1. BaAgP(0001) [P6_3/mmc]/Bi2Te2Se(0001) [R-3m] junction: r²SCAN+rVV10 interfacial work of separation 0.759 J m⁻², minimum distance across the interface d_min 3.58 Å, interface dipole -2.16 eV